{"compound": "monoclinic Li₄O₅Se", "space_group": "C2/c, no. 15", "method": "HSE06", "computed smallest direct gap [eV]": 5.10, "density [g/cm³]": 3.22, "formation energy with respect to competing phases [meV/atom]": -19}
{"compound": "tetragonal CuInSiTe₄", "space_group": "I-4, no. 82", "method": "HSE06", "computed smallest direct gap [eV]": 1.90, "computed band gap including spin-orbit coupling [eV]": 1.49}
{"compound": "rhombohedral CCdN₂", "space_group": "R-3m, no. 166", "method": "HSE06", "computed smallest direct gap [eV]": 3.70}
{"compound": "2H-CuO₂Y", "space_group": "P6₃/mmc, no. 194", "method": "HSE06", "computed smallest direct gap [eV]": 4.06, "computed band gap including spin-orbit coupling [eV]": 3.93, "measured": "CuO2Y (phase not stated): optical gap 3.5 eV"}
{"compound": "ZnBe3Te4", "space_group": "P-43m", "method": "HSE06", "computed smallest direct gap [eV]": 2.71}
{"compound": "monoclinic Ga₄O₇Sr", "space_group": "C2/c, no. 15", "method": "HSE06", "computed smallest direct gap [eV]": 4.36}
{"compound": "hexagonal Ba₄O₉Ta₂", "space_group": "P6₃/m, no. 176", "method": "HSE06", "computed smallest direct gap [eV]": 5.62}
{"compound": "orthorhombic CaI₃Rb", "space_group": "Pnma, no. 62", "method": "HSE06", "computed smallest direct gap [eV]": 4.64}
{"compound": "monoclinic CaCr₃O₁₃P₃", "space_group": "P2₁/m, no. 11", "method": "HSE06", "computed smallest direct gap [eV]": 3.40, "density [g/cm³]": 3.52, "formation energy with respect to competing phases [meV/atom]": 20}
{"compound": "Sr3SnS4", "space_group": "Cmmm", "method": "HSE06", "computed smallest direct gap [eV]": 2.71}
{"compound": "orthorhombic AgInSeTe", "space_group": "I2₁2₁2₁, no. 24", "method": "HSE06", "computed smallest direct gap [eV]": 0.94}
{"compound": "trigonal Ag₃O₄Sb", "space_group": "P-3m1, no. 164", "method": "HSE06", "computed smallest direct gap [eV]": 1.22, "computed band gap including spin-orbit coupling [eV]": 0.93}
{"compound": "tetragonal Ag₂BeSiTe₄", "space_group": "I-4, no. 82", "method": "HSE06", "computed smallest direct gap [eV]": 1.83}
{"compound": "monoclinic Mg₂N₃Nb", "space_group": "C2/c, no. 15", "method": "HSE06", "computed smallest direct gap [eV]": 3.02, "computed band gap including spin-orbit coupling [eV]": 2.31}
{"compound": "monoclinic Co₃CsO₆", "space_group": "C2/m, no. 12", "method": "r2SCAN+U", "computed smallest direct gap [eV]": 1.76}
{"compound": "Rb2LiVS4", "space_group": "Fddd", "method": "r2SCANh", "computed smallest direct gap [eV]": 2.53, "density [g/cm³]": 2.63, "formation energy with respect to competing phases [meV/atom]": -21}
{"compound": "tetragonal N₂Sr₂Zn", "space_group": "I4/mmm, no. 139", "method": "HSE06", "computed smallest direct gap [eV]": 1.66, "computed band gap including spin-orbit coupling [eV]": 1.63}
{"compound": "orthorhombic CrO₂", "space_group": "Pnma, no. 62", "method": "HSE06", "computed smallest direct gap [eV]": 0.80}
{"compound": "tetragonal Be₂CuGaS₄", "space_group": "I-42m, no. 121", "method": "HSE06", "computed smallest direct gap [eV]": 3.57}
{"compound": "rhombohedral ordered PbTe₀.₅S₀.₅", "space_group": "R-3m, no. 166", "method": "HSE06", "computed smallest direct gap [eV]": 1.05}
{"compound": "tetragonal AgAlGeTe₄", "space_group": "I-4, no. 82", "method": "HSE06", "computed smallest direct gap [eV]": 1.73}
{"compound": "monoclinic Li₄Ni₃O₁₆Sb₂Ti₃", "space_group": "Cm, no. 8", "method": "r2SCAN+U", "computed smallest direct gap [eV]": 1.38}
{"compound": "rhombohedral ClLaNi", "space_group": "R-3m, no. 166", "method": "HSE06", "computed smallest direct gap [eV]": 0.68, "computed band gap including spin-orbit coupling [eV]": 0.52}
{"compound": "triclinic AgCrO₄", "space_group": "P-1, no. 2", "method": "r2SCAN+U", "computed smallest direct gap [eV]": 0.52}